First-principles data

amorphous SiO₂ (4.1 F nm⁻²), ligand transfer F* + Hacac → acac* + HF, which hands acac to a top Si atom (originally bonded to 3 O and 1 F), lateral cell area of 1.45 nm² / r2SCAN+rVV10 (remark: one patch of a glass that a learned potential made) / O-Si separation at the saddle point (bond formed in the reaction) 1.67 angstrom / H-F separation at the saddle point (bond formed in the reaction) 1.18 angstrom / H-O separation at the saddle point (bond broken in the reaction) 1.16 angstrom / F-Si separation at the saddle point (bond broken in the reaction) 2.13 angstrom / lower bound on the imaginary frequency of the transition state 221 cm-1
otherwise H-covered Si(001)-2×1, reaction H2O(g) → OH* + H* (dissociative adsorption) at the two atoms of one dimer (bare Si and bare Si), 2.36 nm² cell / r2SCAN+rVV10 / d(O–Si) at the TS (bond formed) 1.83 angstrom / d(H–Si) at the TS (bond formed) 1.93 angstrom / TS bond length of the O–H bond that is cleaved 1.21 angstrom / lower bound on the imaginary frequency of the transition state 1165 cm-1